Simulation summary

Crystal  Theory  Enthalpy of formation [eV atom⁻¹]  lab value
antifluorite dipotassium sulfide  MS2  -1.17  formation enthalpy -91 kcal/mol (298 K)